Within r2SCAN meta-GGA, bulk ZnTe (F-43m) in which 3.12% of the tellurium sites are occupied by phosphorus (impurity density 5.6×10²⁰ cm⁻³) (periodic dopants (q = 0), undoped r2SCAN+rVV10 cell) (remark: not checked against measurements) is found to have a change in the Fermi level's distance below the VBM on including SOC (rigid bands of the undoped host holding as many holes) of 0.132 eV.
Within r2SCAN meta-GGA, cubic SrTiO3 (Pm-3m) with Nb on 3.7% of the Ti sites (6.2×10²⁰ cm⁻³) (periodic array of neutral dopants, at the undoped r2SCAN lattice) (remark: not checked against measurements; forms that distort the whole host were lower) is found to have a change in the Fermi level's height above the CBM on including SOC (rigid bands of the undoped host filled with as many electrons) of 0.009 eV.
Mo-site-doped 2H-MoSe₂ (P63/mmc) with an atomic ratio Ti/(Mo + Ti) of 4.17% (6.7×10²⁰ cm⁻³) (neutral impurities arranged periodically in the bulk layered host, at the pure host's r2SCAN+rVV10 lattice constants) was studied in r²SCAN on r²SCAN+rVV10 geometries (remark: not checked against measurements), where its change in the Fermi level's distance below the VBM on including SOC (rigid bands of the undoped host holding as many holes) equals -0.019 eV.
Within r2SCAN meta-GGA, bulk BP (F-43m) in which 1.56% of the phosphorus sites are occupied by selenium (impurity density 6.7×10²⁰ cm⁻³) (periodic dopants in the neutral charge state, lattice vectors of the r2SCAN-relaxed undoped host) (remark: not checked against measurements) is found to have a change in the Fermi level's height above the CBM on including SOC (rigid bands of the undoped host filled with as many electrons) of 0.000 eV.
bulk CdTe (F-43m) in which 3.12% of the tellurium sites are occupied by nitrogen (impurity density 4.5×10²⁰ cm⁻³) (periodic dopants (q = 0), undoped r2SCAN+rVV10 cell) was studied in r2SCAN meta-GGA (remark: not checked against measurements), where its change in the Fermi level's distance below the VBM on including SOC (rigid bands of the undoped host holding as many holes) equals 0.107 eV.
cubic SrTiO₃ (Pm-3m) with Sb at 12.5% of the Ti positions and a dopant density of 2.1 × 10²¹ /cm³ (periodic dopants in the neutral charge state, lattice vectors of the r2SCAN-relaxed undoped host) was studied in r2SCAN meta-GGA (remark: not checked against measurements; forms that distort the whole host were lower), where its change in the Fermi level's height above the CBM on including SOC (rigid bands of the undoped host filled with as many electrons) equals 0.010 eV.
Within r2SCAN meta-GGA, heavily oxygen-doped 3C-SiC (F-43m, doping concentration 1.5×10²¹ cm⁻³, 3.12% C-site substitution) (periodically repeated neutral impurity with 3m point symmetry, at the pure host's r2SCAN lattice constants) (remark: not checked against measurements; another form is close in energy, and other methods may prefer it) is found to have a change in the Fermi level's height above the CBM on including SOC (rigid bands of the undoped host filled with as many electrons) of 0.000 eV.
bulk GaSb (F-43m) in which 1.56% of the antimony sites are occupied by sulfur (impurity density 2.7×10²⁰ cm⁻³) (periodic dopants (q = 0), undoped r2SCAN+rVV10 cell) was studied in r2SCAN meta-GGA (remark: not checked against measurements), where its change in the Fermi level's height above the CBM on including SOC (rigid bands of the undoped host filled with as many electrons) equals -0.004 eV.